Calculated properties

DFT-HSE06 run on LaOs2Zn2C [P4/mmm] finished: lowest zone-center optical phonon frequency (negative if imaginary) = 99.75 cm^-1
DFT-HSE06 run on MgAg2SnSe4 [I-42m], (110)-plane biaxial strain: +1.5% finished: lattice parameter along the a axis = 5.948 Å, cell length c = 12.68 Å, ρ = 4.998 g/cm³, mean nearest-neighbor separation = 2.593 Å, shortest Se–X distance (X in the first shell) = 2.554 Å, maximum first-shell Se–neighbour separation r_max = 2.686 Å
DFT-r2SCAN run on Cd3BeS4 [R-3m] finished: cell volume per atom = 18 Å3/atom
PBEsol+SOC run on GeSeTe, 2D form, both in-plane lattice constants changed by -1% (remark: doubtful) finished: workfunction = 5.0 eV